Calculated properties

Formula; System; Method; Remark; Initial-state O 1s core-level shift (CLS) from the mean O binding energy in the defect-free film [eV]; O 1s binding energy shift in the initial-state approximation, relative to the same atom without the defect [eV]
amorphous InGaZnO4 quenched at 270 K/ps; "O atom (bonded to 3 Ga and 1 Zn; 3.14 Å from the defect) at an O vacancy holding one H (charge +1; as H on metal; the missing O was bonded to 1 In and 3 Zn; nearest metals Zn at 1.9 Å, Zn at 1.9 Å, Zn at 2.3 Å, In at 2.4 Å and Ga at 3.6 Å)"; DFT-r2SCAN; "not checked against measurements; a learned potential made the glass; without the cell's charged background, about 0.2 eV higher per unit of positive charge; with the core hole its sign may differ"; 1.05; 0.16